Calculated properties

- Ti-Ta-Re compound TiTa6Re5 (P4/mmm, No. 123): r2SCAN+rVV10 volume 16.1 Å³ per atom